Calculated properties

a-In-Ti-O (In:Ti = 5:1) containing an H_i defect, E_F at CBM, ½H2 as reference state, 155-atom structure no. 1 by DD-PBE0 (remark: a learned potential made the glass; the activation energy is too high, to judge by measurements on In-Ga-Zn oxides; the highest saddle's energy is only estimated) -> lowest formation energy plus long-range migration barrier (charge +1) 0.46 eV
interstitial H in amorphous In-Ga-Zn oxide (In:Ga:Zn = 5:1:3), 168-atom sample no. 1, Fermi level at the conduction band minimum, against ½H2 by HSE06 (remark: a learned potential made the glass; the activation energy is too high, to judge by measurements) -> lowest formation energy plus long-range migration barrier (charge +1) -0.15 eV